Computed values

LaMgZnGa2 (space group I-4m2) by r2SCAN -> second-order elastic constant C11 126 GPa, second-order elastic constant C12 37.5 GPa, second-order elastic constant C13 42.0 GPa, second-order elastic constant C33 115 GPa, second-order elastic constant C44 61.4 GPa, second-order elastic constant C66 51.4 GPa
Ca3PdAg8 (space group R3m) by r2SCAN -> bare plasma frequency ωpl 4.73 eV, vF,rms 6.74 ×10⁵ m/s, ρ·λ 16.3 ×10⁻¹⁶ Ω m², minimum unscreened plasma frequency 4.62 eV, plasma frequency along the direction where it is highest 4.78 eV, product of resistivity and electron mean free path along the most favourable axis 15.7 ×10⁻¹⁶ Ω m²
tetragonal BiPd2Sc2 (space group #127) by r2SCAN -> E_form -0.82 eV atom⁻¹
orthorhombic Ir3Co3Ta2 (space group #47) by r2SCAN -> second-order elastic constant C11 339 GPa, second-order elastic constant C12 183 GPa, second-order elastic constant C13 207 GPa, second-order elastic constant C22 384 GPa, second-order elastic constant C23 232 GPa, second-order elastic constant C33 414 GPa
orthorhombic silicon diarsenide by r2SCAN+rVV10 shifted to the HSE06 gap -> refractive index na at 589 nm 3.91, nb(589 nm) 3.71, refractive index n in the crystallographic c direction at λ = 589 nm 3.88
trigonal PmSrKBr6 (space group #163) by r2SCAN+rVV10 (remark: 4f levels left out) -> E_hull 57 meV/atom, mass density 3.67 g/cm³
hexagonal Co3Ti2Ge (space group #194) by r2SCAN -> Ti 3d projected DOS at the Fermi level (states/eV per Ti atom) 0.96, Co 3d projected DOS at the Fermi level (states/eV per Co atom) 0.94, Ge 4s projected DOS at the Fermi level (states/eV per Ge atom) 0.017, Ge 4p projected DOS at the Fermi level (states/eV per Ge atom) 0.27
Sc5GeS4 (space group I4/m) by r2SCAN -> second-order elastic constant C16 23.3 GPa
monoclinic RuLaSr2O6 (space group #12) by r2SCAN -> energy separation to the next valence band of the same spin 0.06 eV
trigonal Ni2YSrP2 (space group #164) by r2SCAN -> CIELAB lightness L* 74, redness (a*) -5, CIE b* 20, colour coordinate C* (CIELAB) 21
Co2O(PO4) (space group C2/c) by r2SCAN+U -> ⟨V_Bader⟩(Co) 8.4 Å³, ⟨V_Bader⟩(P) 2.8 Å³, ⟨V_Bader⟩(O) 13.4 Å³
trigonal SnZnAcH (space group #156) by r2SCAN -> calculated smallest direct band-gap energy Eg,dir 1.04 eV, calculated band gap in the presence of spin-orbit coupling 0.40 eV